First-principles data

reaction Ru(C6H6)(chd)* → Ru(cyclo[CCHCHCHCHCH])(chd)* + H* on Ru(0001) precovered with 3.8 CO per nm², 1.59 nm² cell, chd: 1,3-cyclohexadiene / harmonic transition-state theory on optB88-vdW//rev-vdW-DF2 (remark: the same calculation in rev-vdW-DF2 missed its lab check on clean surfaces' barriers) / log10 of the rate constant of the forward reaction in s⁻¹ at 200 °C 4.8 / log10 of the rate constant of the forward reaction in s⁻¹ at 300 °C 6.4 / log10 of the rate constant of the forward reaction in s⁻¹ at 400 °C 7.4 / common logarithm of the rate constant of the back reaction in s⁻¹ per site, at 300 °C and unit coverages -13.8